Q: What does transition-state theory on r2SCAN+rVV10 give for MoCl5 adsorbed on a full inhibitor layer of aniline (bound by aniline → C6H6N* + ½ H2; 3.3 per nm²) on bare Ru(101̄0) surface (at a gas pressure of 10 Pa, in a 0.92 nm² simulation cell) (remark: not checked against measurements; each molecule is taken to wait as the bound ion; r2SCAN+rVV10's magnetism here may be an artefact; the adsorbed precursor is ionized, so this holds only at about one per cell; with estimated vibrations)?
A: The log10 θ_eq of the intact molecule at 400 °C, neglecting reactions is 0.0.

Q: What does transition-state theory on r2SCAN+rVV10 give for the reaction Cu(hfac)2 → Cu(hfac)* + hfac* (Cu(hfac)2 = bis(hexafluoroacetylacetonato)copper) at a full inhibitor layer of aniline (bound by aniline → C6H6N* + ½ H2; 5.4 per nm²) on bare Cu(111) (1.48 nm² cell, gas at 10 Pa) (remark: not checked against measurements; a lower path may exist; an inhibitor lifts off the surface, over an unknown barrier; crowded by its periodic images; from a constrained structure, not a true saddle; includes a rearrangement of the surface; the inhibitors move aside, over an unknown barrier; with estimated vibrations)?
A: The log10(A / s⁻¹) for the reaction from the adsorbed state at 250 °C is 14.0 and the log10 of the forward rate constant from the adsorbed state (s⁻¹) at 250 °C is -48.2.

Task: estimate the r2SCAN+rVV10 result for the reaction C6H17N2Si* → CH2* + C5H15N2Si* at a full inhibitor layer of bis(dimethylamino)dimethylsilane (bound by SiMe2(NMe2)2 → SiC6H17N2* + ½ H2; 2.0 per nm²) on bare Mo(110) (1.54 nm² cell) (remark: this method missed its lab check on layers' densities and losses).
Answer: activation energy 0.24 eV

Task: estimate the transition-state theory on rev-vdW-DF2//r2SCAN+rVV10 result for the reaction C5H7N2* + H2O → IMe + OH* at a full inhibitor layer of 1,3-dimethylimidazol-2-ylidene (bound by IMe → C5H7N2* + ½ H2; 3.4 per nm²) on bare W(110) surface (at a gas pressure of 10 Pa, in a 1.48 nm² simulation cell) (remark: r2SCAN+rVV10 missed its lab check on layers' densities and losses; other bonds change too; the loss may only thin the layer).
Answer: log₁₀ of the net reaction rate per surface site (s⁻¹) at 150 °C, side reactions ignored -3.5, log₁₀ of the net reaction rate per surface site (s⁻¹) at 250 °C, side reactions ignored -1.5, log₁₀ of the net reaction rate per surface site (s⁻¹) at 350 °C, side reactions ignored -0.9 and log₁₀ of the net reaction rate per surface site (s⁻¹) at 450 °C, side reactions ignored -0.6

Task: estimate the transition-state theory on rev-vdW-DF2//r2SCAN+rVV10 result for the reaction GaCl3 → GaCl2* + Cl* at a full inhibitor layer of butanethiol (bound by BuSH → C4H9S* + ½ H2; 5.6 per nm²) on clean TiN(100) (at a gas pressure of 10 Pa, in a 1.78 nm² simulation cell) (remark: not checked against measurements; from a constrained structure, not a true saddle; the inhibitors move aside, over an unknown barrier; the reference layer relaxed to a lower form; the top may be a constrained point on the way into the layer; with estimated vibrations).
Answer: log10 of the forward rate constant from the adsorbed state (s⁻¹) at 250 °C -3.0

Q: What does transition-state theory on optB88-vdW//r2SCAN+rVV10 give for the reaction O-H* + Ru(EtCp)2 → O-Ru(EtCp)* + EtCpH (Ru(EtCp)2 = bis(ethylcyclopentadienyl)ruthenium) on hydroxylated monoclinic HfO2(-111), with 2.3 terminal OH and 2.3 bridging OH per nm² (1.31 nm² cell, gas at 10 Pa) (remark: r2SCAN+rVV10 missed its lab check on sticking probabilities)?
A: The activation energy for reaction out of the adsorbed state from the Arrhenius equation at 250 °C is 1.76 eV, the log10 of the forward rate constant from the adsorbed state (s⁻¹) at 250 °C is -4.3, the log10 of the reverse rate constant in s⁻¹ at 250 °C is 8.3 and the log10 of the reactive sticking coefficient at 250 °C is -13.1.

Q: What does ωB97M-V//r2SCAN+rVV10 give for the reaction Ru(tmm)(CO)3 → Ru(tmm)(CO)2* + CO (Ru(tmm)(CO)3 = tricarbonyl(trimethylenemethane)ruthenium) on GaN(0001) surface terminated by OH on three quarters of the top Ga and by H₂O on the remaining quarter (supercell area of 1.05 nm²) (remark: not checked against measurements; the polar slab has an unscreened field; the slab has a lower form)?
A: The ΔE, separated reactants → adsorbed products is 0.56 eV, the overall energy change of reaction from isolated reactants to isolated products is 0.70 eV and the reaction energy for desorption of the gaseous product is 0.14 eV.

Task: estimate the optB88-vdW//r2SCAN+rVV10 result for the reaction O-H* + Ru(tmm)(CO)3 → O-Ru(CO)3(tmm·H)* (Ru(tmm)(CO)3 = tricarbonyl(trimethylenemethane)ruthenium) at a full inhibitor layer of ethanol (bound by EtOH + OH* → C2H5O* + H2O; 5.7 per nm²), less one molecule per cell, on wurtzite CoO(0001) with 5.7 bridging OH per nm² (a model of native cobalt oxide) (supercell area of 1.40 nm²) (remark: not checked against measurements; a higher saddle may lie on the way; from a constrained structure, not a true saddle; the constraint may raise the top; this method nearly closes the oxide's gap).
Answer: saddle-point energy relative to the isolated reactants 2.16 eV, transition-state energy relative to the adsorbed state 2.65 eV and shift of the transition-state energy by the inhibitor, inhibited less uninhibited surface, each at its best site 2.00 eV

Task: estimate the transition-state theory on rev-vdW-DF2//r2SCAN+rVV10 result for the reaction Ru(PhEt)(Et-chd) → Ru(PhEt)* + Et-chd (Ru(PhEt)(Et-chd) = (1-ethyl-1,4-cyclohexadiene)(ethylbenzene)ruthenium) at a full inhibitor layer of bis(dimethylamino)dimethylsilane (bound by SiMe2(NMe2)2 + H* → SiC4H12N* + C2H7N; 0.7 per nm²) on methylated a-SiO₂ representing SiOCH, with surface densities of 2.8 nm⁻² for Si-CH₃ and 1.4 nm⁻² for OH (at a gas pressure of 10 Pa, in a 1.45 nm² simulation cell) (remark: not checked against measurements; a spectator ligand has slipped on or left its metal; no saddle was found; one patch of a glass that a learned potential made; the products lie above the transition state; the slab may have a lower form; with estimated vibrations).
Answer: log₁₀ of the net reaction rate per surface site (s⁻¹) at 150 °C, side reactions ignored -35.8, log₁₀ of the net reaction rate per surface site (s⁻¹) at 250 °C, side reactions ignored -28.2 and log₁₀ of the net reaction rate per surface site (s⁻¹) at 350 °C, side reactions ignored -23.0

Task: estimate the transition-state theory on r2SCAN+rVV10 (no better than guessing on published processes) result for the initial uptake of MoOCl4 with no inhibitor on W(110), with half a layer of O in threefold hollows (2×1) versus amorphous SiO2 with 4.1 OH per nm² (precursor at 10 Pa) (remark: this method missed its lab check on sticking probabilities; first steps on ideal surfaces, not a film's selectivity; one patch of a glass that a learned potential made; the slab has a lower form; this approach missed its lab check on selectivity; uptake on O-covered W may be too high).
Answer: log10 of the uptake rate on O-covered W over that on SiO₂ at 250 °C 1.2, log10 of the uptake rate on O-covered W over that on SiO₂ at 400 °C 1.8 and log10 of the uptake rate on O-covered W over that on SiO₂ at 550 °C 2.3

Task: estimate the rev-vdW-DF2//r2SCAN+rVV10 result for the reaction Ru(EtCp)* + H2 → RuH* + EtCpH on amorphous Si3N4 with 4.3 NH2 and 4.3 NH per nm², carrying the product of N-H* + Ru(EtCp)(NC4H4) → N-Ru(EtCp)* + pyrrole (supercell area of 1.16 nm²) (remark: not checked against measurements; its edge-sharing tetrahedra may be unusually reactive; one patch of a glass that a learned potential made; the precursor's own reaction is doubtful; the slab has a lower form).
Answer: ΔE, separated reactants → adsorbed products 0.56 eV, overall energy change of reaction from isolated reactants to isolated products 3.02 eV, annealed-surface reaction energy, separated reactants to separated products 3.01 eV and reaction energy for desorption of the gaseous product 2.46 eV

Task: estimate the transition-state theory on r2SCAN+rVV10 (no better than guessing on published processes) result for the initial uptake of methoxo(methyl)bis(methylcyclopentadienyl)hafnium with no inhibitor on bare Ru(0001) versus amorphous HfO2 with 6.7 OH per nm² (precursor at 10 Pa) (remark: this method missed its lab check on sticking probabilities; first steps on ideal surfaces, not a film's selectivity; one patch of a glass that a learned potential made; the limits are for a further step that takes 1 s or no time; this approach missed its lab check on selectivity; uptake on HfO2 may be too low; uptake on Ru(0001) may be too high).
Answer: log10 uptake-rate ratio, Ru(0001) over HfO₂, at 150 °C (lower bound) 0.0 and upper limit of log10 of the uptake rate on Ru(0001) over that on HfO₂ at 150 °C 1.3

Task: estimate the transition-state theory on ωB97M-V//r2SCAN+rVV10 result for the reaction [C2H5O]* + HfCl4 → Cl* + [C2H5O]HfCl3 at a full inhibitor layer of ethanol (bound by EtOH + OH* → C2H5O* + H2O; 3.4 per nm²) on amorphous MoO₃, OH coverage 4.1 nm⁻² (native MoOx model) (at a gas pressure of 10 Pa, in a 1.46 nm² simulation cell) (remark: not checked against measurements; from a constrained structure, not a true saddle; one patch of a glass that a learned potential made; with estimated vibrations).
Answer: log10 of the reverse rate constant in s⁻¹ at 250 °C 9.4 and log10 of the reactive sticking coefficient at 250 °C -0.1

Q: What does transition-state theory on optB88-vdW//r2SCAN+rVV10 give for the reaction [C6H6N]* + MoCl5 → Cl* + [C6H6N]MoCl4 at a full inhibitor layer of aniline (bound by aniline + OH* → C6H6N* + H2O; 3.8 per nm²) on disordered RuO₂/Ru(0001) with 3.8 OH nm⁻², a stand-in for ruthenium's native oxide (at a gas pressure of 10 Pa, in a 1.57 nm² simulation cell) (remark: not checked against measurements; a structure isn't fully relaxed; from a constrained structure, not a true saddle; its electronic state is in doubt; one patch of a glass that a learned potential made; the adsorbed precursor is ionized, so this holds only at about one per cell; with estimated vibrations)?
A: The activation energy for reaction out of the adsorbed state from the Arrhenius equation at 400 °C is 1.14 eV and the log10 of the forward rate constant from the adsorbed state (s⁻¹) at 400 °C is 2.5.

Q: What does transition-state theory on r2SCAN+rVV10 give for the reaction HfCl4 → HfCl3* + Cl* at a full inhibitor layer of aniline (bound by aniline → C6H6N* + ½ H2; 3.9 per nm²), less one molecule per cell, on pristine cubic TaN(100), distorted (at a gas pressure of 10 Pa, in a 1.54 nm² simulation cell) (remark: not checked against measurements; its electronic state is in doubt; the ideal slab's distortion is peculiar to this cell; the product can fall back, so it assumes a further step that takes 1 s; with estimated vibrations)?
A: The log₁₀ of the net reaction rate per surface site (s⁻¹) at 150 °C, side reactions ignored is -0.3, the log₁₀ of the net reaction rate per surface site (s⁻¹) at 250 °C, side reactions ignored is -0.3 and the log₁₀ of the net reaction rate per surface site (s⁻¹) at 350 °C, side reactions ignored is -0.2.